DFT results

Within r2SCAN with spin–orbit coupling, Sn$_{2}$P$_{2}$S$_{6}$ (R$\bar{3}$, #148) is found to have a conductivity-to-relaxation-time ratio (undoped, a direction, 900 K) of 0.0011 ×10¹⁸ per Ω m s and a σ$_{c}$/τ (undoped, 900 K) of 0.00024 ×10¹⁸ per Ω m s.